Simulation summary

monoclinic AlK4Se3 (C2/m) by DFT-HSE06 → calculated least direct gap 2.65 eV, calculated band gap with spin-orbit coupling 2.59 eV
tetragonal In9RbAs8Te2 (P-4m2) by r²SCAN+rVV10 → density 5.48 g/cm³, energy above competing phases 11 meV/atom, cohesive energy 3.16 eV/atom